DFT results

Tin on the antimony site in Ti2Pd2AlSb (I-42d, #122) was studied in r²SCAN with HSE06 band edges, where its acceptor ionization energy (0/-) equals 0.09 eV and its Ec − ε(0/-) equals 0.78 eV.